Computed values

1. m-HfO2, substitutional Y impurity at the Hf site adjacent to a substitutional Zr impurity at the Hf site (YHf–ZrHf), charge 0, spin 1/2, about C1 symmetry, nucleus: O with 3 Hf at 2.05 to 2.17 Å, 2.62 Å from the atom with the most spin: r2SCAN on HSE06 geometries ¹⁷O quadrupole coupling constant -1.69 MHz, Voronoi atomic spin population ρ 0.111 electrons
2. wurtzite GaN (P63mc), Fe on Ga's site next to a vacancy of Ga, net spin 6 μB at charge -2 and 5 μB at charge -3, in a metastable form at charge -3: DD-r2SCAN (remark: the spin is unsure; such values missed their lab check) E_rel (q = -2, from the q = -3 geometry) 0.61 eV, mean number of phonons emitted (Huang–Rhys factor) on relaxing in charge state -2 from the charge -3 geometry 14, effective phonon frequency ħΩ for charge state -2 in the -2/-3 configuration coordinate diagram 38 meV, E_rel (q = -3, from the q = -2 geometry) 0.68 eV, mean number of phonons emitted (Huang–Rhys factor) on relaxing in charge state -3 from the charge -2 geometry 14, effective phonon frequency ħΩ for charge state -3 in the -2/-3 configuration coordinate diagram 41 meV
3. rock salt TaC (Fm-3m, cubic), substitutional Ni impurity at the Ta site adjacent to a vacant Ta site (NiTa–VTa), in the lowest-energy configuration along its migration path: PBEsol (remark: a rival form or path lies close; not checked against measurements) trace of the relaxation volume tensor -3.8 Å³
4. solid phase of Y(C17H29)(C8H8), molecular solid, P21/c, 4 f.u. per primitive cell: rev-vdW-DF2 mean distance between bonded yttrium and carbon atoms 2.582 Å, shortest H···H contact between neighboring molecules 2.09 Å, closest intermolecular C···H contact 2.76 Å, shortest C···C contact between neighboring molecules 3.35 Å
5. reaction Ir(hfac)(CO)2(g) + BH3(g) → Ir(s) + BH2OC(CF3)(CHC(CF3)(O))(g) + 2 CO(g) + 1/2 H2(g), hfac: hexafluoroacetylacetonate: ωB97M-V with measured sublimation enthalpies (remark: this method missed its lab check) change in enthalpy on reaction, ΔH, at 298 K -1.07 eV
6. Al1 N1, antisite Al on the N sublattice (AlN), spin-polarized, total moment 1 μB at charge state -1 and 0 μB at charge state -2: DD-r2SCAN mass-weighted lattice relaxation ΔQ between the -1 and -2 charge states 1.47 amu^½ Å, maximum atomic displacement between charge states -1 and -2 0.15 Å
7. ordered Hf0.5Zr0.5O2 (Pc, monoclinic), oxygen–zirconium divacancy (VO–VZr), 2Hf+2Zr-coordinated O site (mean 2.19 Å), net spin polarization 0 μB in the +2 charge state and 1 μB in the +1 charge state, +1 state taken in its metastable configuration: HISS (remark: this method missed its lab check) (2+/+) CTL above the VBM 1.96 eV, (2+/+) CTL below the CBM 4.54 eV
8. near-interfacial nitrogen vacancy in the SiO2/GaN(1-100) system, d = 1.7 Å from interface 1 into GaN, NN: 4 Ga: TASK (remark: one site in one model; a metastable level in HSE06; includes a wider rearrangement of the stack; the same calculation in HSE06 missed its lab check) energy of the 0/-1 transition level relative to the valence-band edge of GaN 2.72 eV
9. tetragonal BaTiO3, substitutional K impurity at the Ba site (KBa): DD-RSH-CAM (remark: the perfect host is probably unstable at 0 K; a further charge may be stable; this method missed its lab check) maximum stable charge state, q_max 1 e, lowest stable net charge -1 e
10. amorphous phase of In-Ga-Zn-O with 2:1:3 cation stoichiometry, Zn atom (bonded to 4 O at 1.89 to 2.00 Å), quenched structure 3, no defects: LAK on r2SCAN geometries (remark: such values missed their lab check; a learned potential made the glass) C_Q (e²qQ/h) of ⁶⁷Zn -19.6 MHz
11. amorphous Ru35Zr65, melt-quenched: PBEsol (remark: not fully relaxed; a learned potential made the glass) typical d_NN(Ru–Ru) 2.97 Å, typical separation between each Ru atom and its closest Zr atom 2.59 Å, typical d_NN(Zr–Zr) 3.03 Å
12. ordered Sc0.125Al0.875N (Cm, monoclinic), substitutional K impurity at the Sc site (KSc), alloy with ordered site occupancies: HSE06 r_min(K–N), charge state q = +2 2.31 Å, off-center distance of the K dopant, charge state +2 0.04 Å, r_min(K–N), charge state q = +1 2.30 Å, off-center distance of the K dopant, charge state +1 0.06 Å, r_min(K–N), charge state q = 0 2.28 Å, off-center distance of the K dopant, charge state 0 0.22 Å
13. OH-terminated amorphous InGaZnO4 (6.9 OH nm⁻²), C atom (bonded to H and 2 C, and to Zn of the surface) of intact adsorbed Pt(MeCp)Me3, at a coverage of 0.86/nm²: r2SCAN ΔSCF on r2SCAN+rVV10 geometries (remark: not checked against measurements; one small patch, and a learned potential made the glass; the surface is metastable, as it has a lower form; partly dissociated, with a bond stretched by over 18%; a bond of the surface opens) core-level C 1s binding-energy shift (relative to C bonded to H, 2 C and Pt in gaseous Pt(MeCp)Me3, 1.41, 1.43 and 2.33 Å from its heavy neighbours) -1.43 eV, initial-state part of the C 1s shift (relative to C bonded to H, 2 C and Pt in gaseous Pt(MeCp)Me3, 1.41, 1.43 and 2.33 Å from its heavy neighbours) -0.50 eV, final-state (screening) part of the C 1s shift (relative to C bonded to H, 2 C and Pt in gaseous Pt(MeCp)Me3, 1.41, 1.43 and 2.33 Å from its heavy neighbours) -0.93 eV
14. SrZrO3 (perovskite, 8 f.u.) with H interstitial (×2) and Sr vacancy (×1) defects, cell relaxed to zero stress, most favorable configuration found, in space group Pm, pseudocubic coordinate system with a ≤ b ≤ c: LDA (remark: the same calculation in PBEsol on the r2SCAN+rVV10 structure missed its lab check) electronic contribution to the permittivity along a 4.59, ε^∞_bb 4.59, optical dielectric constant along the c axis 4.39
15. N1 Nb2 (P-31m, trigonal), V_Nb–C complex, C uptake from CH4 with H2 evolution, at a site bordered by 5 Nb and 2 N, counting the cost of creating the vacancy by moving one Nb to its elemental phase: r2SCAN (remark: not checked against measurements; a site further from the vacancy may bind it more) solution energy without ZPE correction 3.74 eV, dissolution energy including zero-point vibrational energy 3.19 eV
16. the reaction HCOOH* → HCO* + OH* on Ru(10-15) precovered with 1.2 dmpd per nm², 1.69 nm² cell, dmpd: 2,4-dimethylpentadienyl: r2SCAN+rVV10//rev-vdW-DF2 (remark: the same calculation in rev-vdW-DF2 missed its lab check on clean surfaces' barriers; any barrier to entering the layer is left out) apparent activation energy relative to the gas-phase reactant -0.97 eV
17. theta-Al2O3, substitutional F impurity at the O site adjacent to a vacant O site (FO–VO), charge 0, spin 1/2, on the O site with 3 Al at a mean 1.83 Å and the O site with 3 Al at a mean 1.79 Å, about C1 symmetry, nucleus: F with 3 Al at 1.92 to 2.14 Å, part of the defect, 2.14 Å from the atom with the most spin: HSE06 (remark: in a test radical the isotropic part was over 25% off the all-electron value) isotropic part of the fluorine-19 hyperfine coupling 315 MHz, axial component b of the fluorine-19 hyperfine interaction (A∥ = a_iso + 2b) 22.0 MHz
18. Rh(001)/P4mm-PbZr0.5Ti0.5O3(001)/Rh(001) junction in short circuit, 17 cation planes thick, ending in (Zr,Ti)O2, ordered alloy, fcc Rh strained to fit the film, abrupt single-domain model, at the interface that the polarization points toward: r2SCAN+rVV10 (remark: not checked against measurements; the electrode is strained by up to 6.0%) Ti(film)–Rh(electrode) contacts per unit interface area 12.6 per nm², smallest interatomic separation between film-side Ti and electrode-side Rh 2.65 Å, mean contact distance d(Ti_film–Rh_electrode) 2.79 Å
19. interstitial Ge in amorphous W36Si14N50, largest interstitial voids as initial sites, relaxed, arithmetic mean over sites: PBEsol on r2SCAN geometries (remark: not checked against measurements; a learned potential made the glass; the glass settled further at some sites) incorporation energy with respect to bulk Ge 0.32 eV
20. gaseous ZrMeCl3, name: trichloro(methyl)zirconium: G0W0@ωB97X-D3(BJ)//ωB97X-D3(BJ) (remark: not checked against measurements) binding energy of occupied level 1, counted from the highest, with levels of like energy grouped 10.7 eV, binding energy of occupied level 2, counted from the highest, with levels of like energy grouped 11.9 eV, binding energy of occupied level 3, counted from the highest, with levels of like energy grouped 12.2 eV, binding energy of occupied level 4, counted from the highest, with levels of like energy grouped 12.6 eV, binding energy of occupied level 5, counted from the highest, with levels of like energy grouped 13.3 eV, binding energy of occupied level 6, counted from the highest, with levels of like energy grouped 13.5 eV
21. TiAl3 (I4/mmm), S migration by the interstitial mechanism: PBEsol on rescaled r2SCAN geometries (remark: not checked against measurements) activation energy for migration in the (001) plane neglecting zero-point energy 0.77 eV, E_m in the (001) plane (incl. r2SCAN ZPE) 0.73 eV
22. cubic Y2O3 (Ia-3, cubic), substitutional Hf impurity at the Y site adjacent to a substitutional N impurity at the O site (HfY–NO), charge -1, spin 1/2, on the Y site with 6 O at a mean 2.28 Å, about C1 symmetry, nucleus: Y with 6 O at 2.28 to 2.36 Å, with the most spin: PBEsol on HSE06 geometries Voronoi atomic spin population ρ 0.164 electrons
23. Si(100)-(2×1), with one H on each dimer atom, reaction Si-H* + Sn(iPr)(NMe2)3 → Si-Sn(iPr)(NMe2)2* + HNMe2 (ligand exchange on a hydrogen-ended surface), 1.18 nm² cell: r2SCAN+rVV10 (remark: its k-points omit Γ, so the gap may be too wide) highest occupied level of the slab relative to the vacuum level before the reaction -5.26 eV, position of the initial slab's lowest empty electronic state relative to E_vac -3.56 eV, slab HOMO energy vs. vacuum after reaction (any gas-phase product removed) -4.63 eV
24. amorphous oxide of In and Ga in the atomic ratio 3:1, O atom (neighbours Ga at 1.93 Å (which has 4 O), In at 2.13 Å (5 O), In at 2.27 Å (6 O), In at 2.29 Å (6 O)), no defects, quench #5, broadening = 1 eV, energy calibrated to expt. ZnO peak: r2SCAN with half a core hole (remark: not checked against measurements; a learned potential made the glass) O K-edge absorption intensity at the top of peak 1 of 2 (as a cross section) 1.22 Mb, X-ray absorption cross-section σ at the 2nd of 2 O K-edge peaks 1.20 Mb